Simulation summary

Q: What does WC give for Mg2PdAuAl (C2/c) (remark: doubtful: it includes the strain energy of another functional's geometry)?
A: The energy of mixing from Mg2Pd2Al and Mg2Au2Al in the Immm structure is -15.67 meV/atom.